DFT results

compound, symmetry, functional, net magnetization [μB per atom]
Ti3InN, Pm-3m, PBE, 0.00
Ca₅Ga₃, I4/mcm, PBE, 0.00
NaNi₂P, P6₃/mmc, r²SCAN, 0.00
K3LaSb2, Ibam, r2SCAN+rVV10, 0.00